Simulation summary

We ran r2SCAN+U on tetragonal spinel MnV2O4 [I41/a, no. 88] and found that its field gradient Vzz (Mn) is 1.25 ×10²¹ V/m², its field gradient's asymmetry (Mn) is 0.00, its quadrupole coupling size (Mn) is 9.94 MHz, its highest NQR line (Mn) is 2.98 MHz, its field gradient Vzz (V) is -7.75 ×10²¹ V/m² and its field gradient's asymmetry (V) is 0.16.
We ran r²SCAN on Li2Ca3Al [P-3m1, no. 164] and found that its field gradient Vzz (Al) is 0.32 ×10²¹ V/m², its field gradient's asymmetry (Al) is 0.00, its quadrupole coupling size (Al) is 1.14 MHz and its highest NQR line (Al) is 0.341 MHz.
When Hf2Fe5SiB2 [P4/mbm] is calculated with r²SCAN, the field gradient Vzz (B) is -0.14 ×10²¹ V/m², the field gradient's asymmetry (B) is 0.47, the quadrupole coupling size (B) is 0.141 MHz and the highest NQR line (B) is 0.073 MHz.
We ran r²SCAN on Remeika phase Pr3Rh4Sn13 and found that its field gradient Vzz (Rh) is 2.26 ×10²¹ V/m² and its field gradient's asymmetry (Rh) is 0.00.
When KEu(NH2)3 [P21/c] is calculated with r²SCAN, the field gradient Vzz (K) is -1.52 ×10²¹ V/m², the field gradient's asymmetry (K) is 0.35, the quadrupole coupling size (K) is 2.21 MHz, the highest NQR line (K) is 1.13 MHz, the field gradient Vzz (Eu) is -13.5 ×10²¹ V/m² and the field gradient's asymmetry (Eu) is 0.76.
When Rb6MnSe4 [P63mc, no. 186] is calculated with r2SCAN+rVV10, the field gradient Vzz (Mn) is 0.22 ×10²¹ V/m², the field gradient's asymmetry (Mn) is 0.02, the quadrupole coupling size (Mn) is 1.72 MHz and the highest NQR line (Mn) is 0.515 MHz.
We ran r²SCAN on Ac2CrO6 [C2/c, no. 15] and found that its field gradient Vzz (Cr) is 1.33 ×10²¹ V/m², its field gradient's asymmetry (Cr) is 0.25, its quadrupole coupling size (Cr) is 4.81 MHz, its highest NQR line (Cr) is 2.43 MHz, its field gradient Vzz (Ac) is -12.8 ×10²¹ V/m² and its field gradient's asymmetry (Ac) is 0.47.
We ran r2SCAN+U on Cs2NaVF6 [C2/m, no. 12] and found that its field gradient Vzz (Na) is 0.058 ×10²¹ V/m², its field gradient's asymmetry (Na) is 0.57, its quadrupole coupling size (Na) is 0.146 MHz and its highest NQR line (Na) is 0.077 MHz.
When Mg3PdAu2Ga3 [P-62m] is calculated with r²SCAN, the field gradient Vzz (Mg) is -0.46 ×10²¹ V/m², the field gradient's asymmetry (Mg) is 0.30, the quadrupole coupling size (Mg) is 2.23 MHz, the highest NQR line (Mg) is 0.659 MHz, the field gradient Vzz (Pd) is 4.54 ×10²¹ V/m² and the field gradient's asymmetry (Pd) is 0.00.
We ran r2SCAN+U on Cs4CuGe2O7 [P-1, no. 2] and found that its field gradient Vzz (Cu) is -5.63 ×10²¹ V/m², its field gradient's asymmetry (Cu) is 0.27, its quadrupole coupling size (Cu) is 29.9 MHz, its highest NQR line (Cu) is 15.1 MHz, its field gradient Vzz (Ge) is -10.3 ×10²¹ V/m² and its field gradient's asymmetry (Ge) is 0.60.
We ran r²SCAN on La5RhZn4 [P4/mmm, no. 123] and found that its field gradient Vzz (Rh) is -1.89 ×10²¹ V/m² and its field gradient's asymmetry (Rh) is 0.00.
We ran r2SCAN+rVV10 on Fr2KInBr6 [Fm-3m] and found that its field gradient Vzz (Fr) is 0.00 ×10²¹ V/m², its field gradient Vzz (K) is 0.00 ×10²¹ V/m², its field gradient Vzz (In) is 0.00 ×10²¹ V/m², its field gradient Vzz (Br) is 23.3 ×10²¹ V/m², its field gradient's asymmetry (Br) is 0.00 and its quadrupole coupling size (Br) is 174 MHz.
When AgCrHfS4 [P2/m, no. 10] is calculated with r²SCAN, the field gradient Vzz (Cr) is 1.12 ×10²¹ V/m², the field gradient's asymmetry (Cr) is 0.24, the quadrupole coupling size (Cr) is 4.05 MHz, the highest NQR line (Cr) is 2.04 MHz, the field gradient Vzz (Hf) is -3.23 ×10²¹ V/m² and the field gradient's asymmetry (Hf) is 0.53.
When Cs2Pu(PO4)2 [P-3m1, no. 164] is calculated with r2SCAN+U, the field gradient Vzz (Cs) is -2.68 ×10²¹ V/m², the field gradient's asymmetry (Cs) is 0.06, the quadrupole coupling size (Cs) is 0.222 MHz, the highest NQR line (Cs) is 0.048 MHz, the field gradient Vzz (P) is -2.84 ×10²¹ V/m² and the field gradient's asymmetry (P) is 0.00.
When Ti4N [Cmmm] is calculated with r²SCAN, the field gradient Vzz (N) is -0.53 ×10²¹ V/m², the field gradient's asymmetry (N) is 0.77, the quadrupole coupling size (N) is 0.262 MHz and the highest NQR line (N) is 0.247 MHz.
We ran r²SCAN on Ni3VTe2S2 [Cmm2, no. 35] and found that its field gradient Vzz (V) is 0.60 ×10²¹ V/m², its field gradient's asymmetry (V) is 0.29, its quadrupole coupling size (V) is 0.749 MHz, its highest NQR line (V) is 0.159 MHz, its field gradient Vzz (Te) is -19.7 ×10²¹ V/m² and its field gradient's asymmetry (Te) is 0.56.
When Li2TlInS4 [I-4, no. 82] is calculated with r²SCAN, the field gradient Vzz (Tl) is -0.92 ×10²¹ V/m², the field gradient's asymmetry (Tl) is 0.00, the field gradient Vzz (In) is 0.29 ×10²¹ V/m², the field gradient's asymmetry (In) is 0.00, the quadrupole coupling size (In) is 5.44 MHz and the highest NQR line (In) is 0.906 MHz.
We ran r²SCAN on K2NaPbF6 [P21/c] and found that its field gradient Vzz (K) is -1.18 ×10²¹ V/m², its field gradient's asymmetry (K) is 0.34, its quadrupole coupling size (K) is 1.72 MHz, its highest NQR line (K) is 0.878 MHz, its field gradient Vzz (Na) is -0.154 ×10²¹ V/m² and its field gradient's asymmetry (Na) is 0.21.
We ran r²SCAN on SrAu6Si2 [P4/mmm, no. 123] and found that its field gradient Vzz (Sr) is -2.07 ×10²¹ V/m², its field gradient's asymmetry (Sr) is 0.00, its quadrupole coupling size (Sr) is 15.2 MHz, its highest NQR line (Sr) is 2.54 MHz, its field gradient Vzz (Si) is 1.46 ×10²¹ V/m² and its field gradient's asymmetry (Si) is 0.00.
When Na2PbTeO6 [Pnn2, no. 34] is calculated with r²SCAN, the field gradient Vzz (Pb) is -17.7 ×10²¹ V/m², the field gradient's asymmetry (Pb) is 0.23, the field gradient Vzz (Te) is -6.58 ×10²¹ V/m² and the field gradient's asymmetry (Te) is 0.01.
We ran r²SCAN on Nb3PtN [Cmcm, no. 63] and found that its field gradient Vzz (N) is -0.67 ×10²¹ V/m², its field gradient's asymmetry (N) is 0.10, its quadrupole coupling size (N) is 0.331 MHz and its highest NQR line (N) is 0.257 MHz.
We ran r²SCAN on Ag6ZnIn [P4/mmm, no. 123] and found that its field gradient Vzz (Zn) is -1.19 ×10²¹ V/m², its field gradient's asymmetry (Zn) is 0.00, its quadrupole coupling size (Zn) is 3.52 MHz, its highest NQR line (Zn) is 1.06 MHz, its field gradient Vzz (In) is 2.98 ×10²¹ V/m² and its field gradient's asymmetry (In) is 0.00.
We ran r2SCAN+rVV10 on ZrTeS [R3m] and found that its field gradient Vzz (S) is 0.48 ×10²¹ V/m², its field gradient's asymmetry (S) is 0.00, its quadrupole coupling size (S) is 0.803 MHz and its highest NQR line (S) is 0.402 MHz.
We ran r²SCAN on Y4MgIn3 [I4/mmm, no. 139] and found that its field gradient Vzz (Y) is 0.12 ×10²¹ V/m², its field gradient's asymmetry (Y) is 0.37, its field gradient Vzz (Mg) is 0.31 ×10²¹ V/m², its field gradient's asymmetry (Mg) is 0.00, its quadrupole coupling size (Mg) is 1.50 MHz and its highest NQR line (Mg) is 0.449 MHz.